First-principles data

[r2SCAN meta-GGA] trigonal CaLaPt2Zn2 (space group P-3m1): V/N = 21 A^3/atom
[PET-OMAD-S+D3(BJ) (machine-learned potential)] Mg2ZnCdSe4 (space group Cm), +1% biaxial strain in the (010) plane: V/N = 25 A^3/atom
[HSE06 hybrid DFT] tetragonal AgGaHf4 (space group I422): V/N = 20 A^3/atom
[DFT (PBEsol)] PtCuSbS2 (space group Cmc21): V/N = 19 A^3/atom
[r2SCAN+D3(BJ)] monoclinic ORb2Se2Zn2 (space group C2/m): V/N = 23 A^3/atom
[r2SCAN+D3(BJ)] monoclinic MoNb3W4 (space group Cm), +1.5% (001) biaxial strain: V/N = 17 A^3/atom
[r2SCAN meta-GGA] rhombohedral AuCTi2 (space group R-3m): V/N = 14 A^3/atom
[AM05] tetragonal MoNiTi (space group I4mm): V/N = 14 A^3/atom
[PET-MAD-S 1.6 (machine-learned potential)] trigonal HgMgSe3Zn (space group P3m1), -2% (11-20) biaxial strain: V/N = 26 A^3/atom
[HSE06 hybrid DFT] orthorhombic Cu2GeHgS2Te2 (space group Fmm2), -1.6% (010) biaxial strain: V/N = 24 A^3/atom
[r2SCAN meta-GGA] rhombohedral HfMgO6ScY (space group R3), -3.6% (0001) biaxial strain: V/N = 12 A^3/atom
[r2SCAN meta-GGA] hexagonal MgPdSr (space group P-6m2): V/N = 27 A^3/atom
[HSE06 hybrid DFT] MnGa (space group Pm-3m): V/N = 16 A^3/atom
[PET-OMat-S (machine-learned potential)] Pd4PtAg4 (space group I4/mmm), +1% uniaxial strain along [001]: V/N = 16 A^3/atom
[SCAN+rVV10] orthorhombic Be4CdS2Se3 (space group Imm2), +3% strain applied along the [010] axis: V/N = 18 A^3/atom
[SCAN] tetragonal NbPt2Ru (space group P4/mmm): V/N = 15 A^3/atom
[PET-OMat-S+D3(BJ) (machine-learned potential)] cubic AsFeNb (space group F-43m): V/N = 15 A^3/atom
[PET-OMat-S+D3(BJ) (machine-learned potential)] monoclinic Hf2S2Se4Zr (space group C2/m), -1% (001) biaxial strain: V/N = 23 A^3/atom
[r2SCAN+D3(BJ)] rhombohedral Se2Zr (space group R-3m), -1.5% (0001) biaxial strain: V/N = 26 A^3/atom
[GFN1-xTB (tight binding)] Al4P2AsSb (space group Amm2), -0.75% biaxial strain in the (001) plane: V/N = 22 A^3/atom
[PET-OMAD-S (machine-learned potential)] cubic AuCuHfIn (space group F-43m): V/N = 17 A^3/atom
[r2SCAN meta-GGA] hexagonal Ge2Hf6Ni (space group P-62m), -1% strain applied along the [0001] axis: V/N = 19 A^3/atom
[AM05] monoclinic I4In2Sr (space group C2/m): V/N = 45 A^3/atom
[HSEsol] HgInPSe (space group R3m): V/N = 26 A^3/atom